[PBEsol] Rb2AgRhCl6 (No. 225): me* = 0.41 m_e
[MS-B86bl] orthorhombic tridymite (SiO2) (No. 20), -1% strain applied along the [100] axis: me* = 0.56 m_e; vs expt.: SiO2 (amorphous): electron mass 0.5 m_e (film, tunnelling effective mass, thermally grown thin oxide, Fowler-Nordheim tunnelling)